First-principles data

r²SCAN run on an O vacancy with added NH near the interface of amorphous SiO2 on amorphous InGaZnO4 (model 2), 6.6 Å into the amorphous InGaZnO4 from interface 1 (remark: one site in one model; the passivant doesn't stay bonded at the defect; this method missed its lab check) finished: O-H bond length, charge state 0 = 0.984 angstrom, oxygen–hydrogen harmonic stretching wavenumber, charge state 0 = 3397 cm-1, anharmonic O–H stretching frequency, charge state 0 = 3141 cm-1, harmonic ν(O-D) at q = 0 = 2473 cm-1, anharmonic O-D stretching frequency, charge state 0 = 2338 cm-1
r²SCAN run on V_O + H near the interface of a-HfO2 on a-InGa3Zn2O8, at a depth of 0.2 Å in amorphous HfO2 from interface 1 (remark: one site in one model; the passivant doesn't stay bonded at the defect; its depth differs with its charge; this method missed its lab check) finished: O-H bond length, charge state +3 = 1.008 angstrom, oxygen–hydrogen harmonic stretching wavenumber, charge state +3 = 2798 cm-1, anharmonic O–H stretching frequency, charge state +3 = 2270 cm-1, harmonic ν(O-D) at q = +3 = 2037 cm-1, anharmonic O-D stretching frequency, charge state +3 = 1764 cm-1
r²SCAN run on an O vacancy with added 2 H near the interface of amorphous HfO2 on amorphous InGaZn4O7, 6.7 Å into the amorphous InGaZn4O7 from interface 1 (remark: one site in one model; the passivant doesn't stay bonded at the defect; this method missed its lab check) finished: O-H bond length, charge state +4 = 0.980 angstrom, oxygen–hydrogen harmonic stretching wavenumber, charge state +4 = 3463 cm-1, anharmonic O–H stretching frequency, charge state +4 = 3215 cm-1, harmonic ν(O-D) at q = +4 = 2521 cm-1, anharmonic O-D stretching frequency, charge state +4 = 2390 cm-1